Computed values

Calculations on the GaZr3O(0 1 0) surface (space group Cmcm) with r2SCAN yield a work function of 3.51 eV. With PBEsol, we obtain for the Cu2OsHf3(10-11) surface (space group P-3m1) a work function of 3.60 eV. Calculations on the (001) surface of SrIr4Ge6 (space group I-42m) with r2SCAN yield a work function of 4.59 eV. With PBEsol, we obtain for the Al3Pd4La2(1 5 0) surface (space group Cmce) a work function of 3.42 eV. With r2SCAN, we obtain for the AlFe3Mn4(1 0 -2) surface (space group C2/m) a work function of 4.18 eV. With r²SCAN+rVV10, we obtain for the ThY3As4(2 0 1) surface (space group Cmmm) a work function of 3.38 eV. Calculations on the CuPtCa(0 1 1) surface (space group Imma) with PBEsol yield a work function of 3.09 eV. With r²SCAN+rVV10, we obtain for the (130) surface of La2Zn5Al (space group Cmcm) a work function of 3.43 eV. Calculations on the Pt5Ni4(1 0 0) surface (space group I4/mmm) with r2SCAN yield a work function of 4.80 eV. With r2SCAN, we obtain for the Pt4Zr3(11-20) surface (space group R-3) a work function of 4.09 eV. When the (111) surface of Pb (Fm-3m) is measured, the work function is 4.05 eV (single crystal, (111) face, angle-resolved photoemission). With r²SCAN+rVV10, we obtain for the (111) surface of Pb (space group Fm-3m) a work function of 3.63 eV. With r2SCAN, we obtain for the ZrHf2As(0 2 3) surface (space group Cmcm) a work function of 4.02 eV. With r2SCAN, we obtain for the (100) surface of ThCoC2 (space group Amm2) (no spin) a work function of 2.61 eV. Calculations on the Rh3BSb(10-10) surface (space group P63/mmc) with r2SCAN yield a work function of 4.49 eV. With r2SCAN, we obtain for the (101) surface of ZrCrSi (space group Pnma) a work function of 3.60 eV. With r2SCAN, we obtain for the Sn3Ba(10-10) surface (space group P63/mmc) a work function of 2.58 eV. With r²SCAN+rVV10, we obtain for the ZrSI(0 0 1) surface (space group Pmmn) a work function of 4.79 eV. With r2SCAN, we obtain for the MoTiN2(10-10) surface (space group P63/mmc) a work function of 3.68 eV. With r2SCAN, we obtain for the PtCo14(1 0 0) surface (space group P42/mnm) a work function of 4.60 eV. Calculations on the (010) surface of La3Ru (space group Pnma) with r2SCAN yield a work function of 2.62 eV. With r²SCAN+rVV10, we obtain for the Sc2Te(2 0 3) surface (space group C2/m) a work function of 3.24 eV. With r2SCAN, we obtain for the (100) surface of Cu2GeTe2Se (space group Imm2) a work function of 5.14 eV. Calculations on the Zr5RbS8(2 0 -1) surface (space group C2/m) with r2SCAN yield a work function of 2.79 eV. With r2SCAN, we obtain for the (101) surface of Nb3C2 (space group C2/m) a work function of 3.77 eV. With r2SCAN, we obtain for the NiAs-type SnIr(20-21) surface a work function of 4.44 eV. With r2SCAN, we obtain for the ordered RhIn0.75Ga0.25(1 0 3) surface (space group P4/mmm) a work function of 4.58 eV. Calculations on the BeCo2(1 0 1) surface (space group I4/mmm) with r2SCAN yield a work function of 4.61 eV. With r2SCAN, we obtain for the (011) surface of Y2Pd4Zn3 (space group Cmce) a work function of 4.00 eV. Calculations on the Y4GeS3(01-18) surface (space group R-3m) with r2SCAN yield a work function of 2.84 eV. Calculations on the Au2Ni4Si7(0 1 0) surface (space group C2/m) (no spin) with r2SCAN yield a work function of 4.92 eV. Calculations on the (11-22) surface of Sm2RhGe3 (space group P63/mmc) with r2SCAN yield a work function of 3.63 eV. Calculations on the Cu3Pt2Lu(10-10) surface (space group P6/mmm) with r²SCAN+rVV10 yield a work function of 3.71 eV.